DFT results

trigonal As₂MgMn₂ [P-3m1] by HSE06 => computed minimum vertical gap between the valence and conduction bands 1.84 eV